First-principles data

[r2SCAN] NiZr3Te6 (P-31m, no. 162): magnetic moment = 0.07 Bohr magnetons per atom
[r2SCAN] Al3Ge2 (P4132): magnetic moment = 0.00 Bohr magnetons per atom
[r2SCAN] Rb3AlO3 (P2_1/c, no. 14): magnetic moment = 0.00 Bohr magnetons per atom
[HSE06] SmHfTaO6 (P2_12_12_1, no. 19) (remark: 4f moments left out): magnetic moment = 0.00 Bohr magnetons per atom
[r2SCAN] LaNb4C4 (I4/m, no. 87): magnetic moment = 0.00 Bohr magnetons per atom
[r2SCAN] BaSc2O (P-4m2, no. 115): magnetic moment = 0.00 Bohr magnetons per atom
[r2SCAN+U] SrCu3Ti4O12 (Im-3): magnetic moment = 0.00 Bohr magnetons per atom
[PBEsol] CsSrMnCrN4 (Pbcm, no. 57): magnetic moment = 0.00 Bohr magnetons per atom